Simulation summary

At the DFT (LDA) level, the (001) surface of LaSe2 (P21/c) (12.6 Å film) (remark: doubtful: it includes the strain energy of another functional's geometry) shows a specific surface energy of 0.88 J m⁻².